We ran r2SCAN+D3(BJ) on a free-standing 2D crystal of monoclinic NbVS5 in P21/m (N = 2 layers) and found that its density of electronic states g(E) within roughly 0.2 eV on either side of the Fermi level is 0.353 states/eV per atom.